Calculated properties

perovskite-phase GdScO3, (110) epilayer with 0% biaxial strain, sp. gr. P-1
functional: r2SCAN+rVV10
remark: not checked against measurements
CN_eff(Sc): 6
max. Sc displacement from ideal site: 0.00 Å
max. O displacement from ideal site: 0.74 Å

antipolar orthorhombic (Pbca) HfO2 with Sc on 12.5% of the cation sites and W on 6.25% of the cation sites, stress-free, one quasi-random Hf26Sc4W2O64 cell
functional: r2SCAN+rVV10
CN_eff(Sc): 6.8
mean bond length of scandium atoms: 2.160 Å
CN_eff(Hf): 6.7
mean bond length of hafnium atoms: 2.128 Å
CN_eff(W): 6.4
mean bond length of tungsten atoms: 1.972 Å

cation–anion codoped Pca2₁ Hf0.5Zr0.5O2 (Sc on 3.12% of cation sites, H on 1.56% of anion sites), zero stress, one Zr16Hf15ScO63H special quasirandom structure (SQS)
functional: r2SCAN+rVV10
CN_eff(Sc): 6.9
mean bond length of scandium atoms: 2.151 Å
CN_eff(Hf): 6.8
mean bond length of hafnium atoms: 2.132 Å
CN_eff(Zr): 6.8
mean bond length of zirconium atoms: 2.144 Å

non-polar Pbcn phase of HfO2 with 9.38% of the cations replaced by Sc and 9.38% by V, zero stress, one Hf26Sc3V3O64 special quasirandom structure (SQS)
functional: r2SCAN+rVV10
CN_eff(Sc): 5.7
mean bond length of scandium atoms: 2.094 Å
CN_eff(Hf): 5.7
mean bond length of hafnium atoms: 2.072 Å
CN_eff(V): 4.9
mean bond length of vanadium atoms: 1.841 Å